Lu2TiO5 (lutetium titanium oxide) (Cmcm, #63); DFT-HSE06; calculated least direct gap: 4.87 eV; calculated band gap with spin-orbit coupling: 4.78 eV
NaRh6As4 (sodium rhodium arsenide) (P-6m2, #187); DFT-r2SCAN; density: 9.28 g/cm³; energy above competing phases: -8 meV/atom; cohesive energy: 4.68 eV/atom; states at Fermi level: 0.43 per eV per atom